N₂ on Ni-terminated δ-Ni₂Si(100), axes b < a < c / detailed balance with unit sticking on rev-vdW-DF2 (remark: this method missed its lab check on binding energies) / log10 of the desorption rate constant in s⁻¹ (200 °C) 6.0 / log10 of the desorption rate constant in s⁻¹ (300 °C) 7.5 / log10 of the desorption rate constant in s⁻¹ (400 °C) 8.6
CHCOH adsorbed on the Ir(211) surface / detailed balance with unit sticking on rev-vdW-DF2 (remark: this method missed its lab check on binding energies) / log10 of the desorption rate constant in s⁻¹ (200 °C) -24.2 / log10 of the desorption rate constant in s⁻¹ (300 °C) -16.7 / log10 of the desorption rate constant in s⁻¹ (400 °C) -11.5
cyclo[CH(CH₂CH₃)CH₂CH₂CH₂CH₂CH₂]* on Ru(101̄1) / detailed balance with unit sticking on optB88-vdW//rev-vdW-DF2 (remark: the same calculation in rev-vdW-DF2 missed its lab check on binding energies) / log10 of the desorption rate constant in s⁻¹ (200 °C) 4.7 / log10 of the desorption rate constant in s⁻¹ (300 °C) 6.8 / log10 of the desorption rate constant in s⁻¹ (400 °C) 8.2
SiH₃Cl adspecies on the Si termination of TaSi₂(101̄2) / detailed balance with unit sticking on rev-vdW-DF2 (remark: this method missed its lab check on binding energies) / log10 of the desorption rate constant in s⁻¹ (200 °C) 6.8 / log10 of the desorption rate constant in s⁻¹ (300 °C) 8.5 / log10 of the desorption rate constant in s⁻¹ (400 °C) 9.6